First-principles data

According to r2SCAN-L, the point defect Se(S) (4-fold site) in rhombohedral Mg1 S8 Ti4 [R-3m] (12.5% Se doping) has a D(E) averaged from about 0.4 eV below to about 0.4 eV above E_F of 0.530 states/eV per atom.
At the optB88-vdW level, ScAuAg [P4/nmm] (remark: doubtful: it includes the strain energy of another functional's geometry) shows a formation energy from the elements of -0.63 eV/atom.
At the vdW-DF2 level, the (100) facet of tetragonal La1 Pd1 Ru1 Si2 [I-4m2] (6.2 Å thick film) shows an electron work function of 3.69 eV.
At the hybrid DFT (HSE06) level, the (10-10) facet of hexagonal Ge1 La2 Rh3 [P63/mmc] (14.6 Å thick film) shows an electron work function of 2.87 eV.
At the PBEsol+DMFT level, the (100) facet of tetragonal Co1 In5 [I4/mcm] (3.5 Å thick film) shows a maximum long-time d-shell magnetic moment in the paramagnetic phase of 0.331 Bohr magnetons, a largest instantaneous d-shell magnetic moment of 1.419 Bohr magnetons and an effective mass enhancement of 1.200.
According to r2SCAN+D3(BJ), the (100) facet of monoclinic Br6 Na3 V1 [C2] (13.4 Å thick film) has an electron affinity (EA) of 5.69 eV.
According to hybrid DFT (HSE06), the point defect Va(Ga)⁰ in tetragonal Al3 Ga2 Sb5 [I-4m2] (30-atom supercell, referenced to the pure elements) (remark: doubtful: it includes the strain energy of another functional's geometry) has an E_f of 3.34 eV.
According to DFT (r2SCAN), the (101) facet of tetragonal Sc5 Si3 [I4/mcm] (4.8 Å thick film) has an electron work function of 3.37 eV.
At the hybrid DFT (HSE06) level, the point defect Se(N) in trigonal C6 Cd2 N6 Ru1 [P-31m] (site fraction 1/18) shows a unit-cell edge length a of 6.527 Å, a lattice parameter c of 6.584 Å, a mean shortest interatomic distance from the doping site of 1.718 Å and a volume change per atom of 3.635 %.
According to PET-OMat-S (machine-learned potential), monoclinic Ag3 Br3 Cl2 [Cm] has a formation energy from the elements of -0.49 eV/atom.
At the r2SCAN+SOC level, the (10-10) surface of Ca3AuIn3Ge2 [P-62m] (19.0 Å film) shows an electron work function of 3.18 eV.
At the DFT (r2SCAN) level, the point defect Ta(Zr) (site 1 of 4) in orthorhombic N8 Ti3 Zr5 [Cmm2] (site fraction 1/10) shows a ΔE_sub of 1.46 eV.
According to OFR2, the (100) facet of tetragonal Ba1 Mg1 O2 [P4/nmm] (9.8 Å thick film) has an ionisation energy of 3.96 eV.
At the optB86b-vdW level, hexagonal Al5 W1 [P6322] shows a D(E) averaged from about 0.4 eV below to about 0.4 eV above E_F of 0.191 states/eV per atom.
At the HSE12s level, the (100) facet of orthorhombic Al1 Co2 Zr2 [Immm] (8.0 Å thick film) (remark: doubtful: it includes the strain energy of another functional's geometry) shows a γ_surf of 1.97 J/m².
According to DFT (r2SCAN), a (100) film of SrPdZnSn2 (about 9 Å thick (on the ordered crystal's own axes), with Ni for the outermost Pd) has a D(E) averaged from about 0.2 eV below to about 0.2 eV above E_F of 0.520 states/eV per atom.
According to PBEsol+SOC, orthorhombic Fe5 Mn3 [Pmm2] has a net spin moment of 0.00 μB/atom.
At the hybrid DFT (HSE06) level, the (001) surface of Mg2CuAs2O8 [P-1] (6.2 Å film) shows a net spin moment of 0.08 μB/atom.
According to DFT (PBEsol), monoclinic Al1 Ga5 Ti4 Zn2 [Cm] has a D(E) averaged from about 0.4 eV below to about 0.4 eV above E_F of 0.452 states/eV per atom and a formation energy referenced to the Cmmm phases of Ti2ZnAl3 and Ti2ZnGa3 of -2.235 meV per atom.
At the DFT (PBEsol) level, Sn2GeSi [P-3m1] shows a formation energy from the elements of 0.18 eV/atom.
According to MACE-MPA-0 (machine-learned potential), the point defect Co(W)⁰ in tetragonal Co1 Pt1 W2 [I4/mmm] (36-atom supercell, referenced to the pure elements) has an E_f of 0.13 eV.
At the rVV10 level, the point defect Cl(S) (site 3 of 3) in trigonal Hf1 S3 Te1 Zr1 [P-3m1] (site fraction 1/18) shows a ΔE_sub of -0.11 eV.
According to SevenNet-l3i5 (machine-learned potential), triclinic C6 Hf3 Ta4 V1 [P1] has a B_0 of 222 GPa.
According to DFT (r2SCAN), the point defect La(In)⁰ in cubic Au1 In1 La1 Sr1 [F-43m] (supercell of 32 atoms) has a D(E) averaged from about 0.4 eV below to about 0.4 eV above E_F of 0.660 states/eV per atom.